First-principles data

Calculations on C₁₀H₈Cl₂N₂S₂Sn (C2/c) with r2SCAN+rVV10 yield a me* of 4.40 mₑ.
With r2SCAN+U, we obtain for CrZrTaO₆ (P4₂nm) a me* of 1.50 mₑ.